Simulation summary

With r²SCAN+rVV10, we obtain for the removal of one surface atom as SiF4(g) on 4H-SiC(0001), with one H on each top Si atom, after adsorbing 6.1 HF per nm² (0.98 nm² slab cell) (remark: not checked against measurements; a rebuilt layer, which a real surface needn't reach; an upper bound; on the hexagonally stacked one of this polytype's two terraces) a ΔE_removal at the most favorable site found, with any ligands drawn from the surface of 3.38 eV.
Calculations on the formation of SiH2OCH(CH3)2* and an adsorbed hydrogen atom from SiH3OCH(CH3)2* on silicon-terminated C49-type TiSi2(021) (Miller indices for a < c < b) with r²SCAN+rVV10//rev-vdW-DF2 (remark: not checked against measurements) yield a reaction energy at infinite separation of the adsorbed species of -1.13 eV.